Mg3S2Se (Cc), neutral Se-on-S antisite (site 2 of 2), 72-atom cell, from the pure elements by GGA-PBEsol => E_f 0.44 eV
YbSi3 (#139), neutral B_{i} defect, 64-atom simulation cell, Yb-rich chemical potentials by HSE (remark: doubtful: it includes the strain energy of another functional's geometry) => E_f 1.90 eV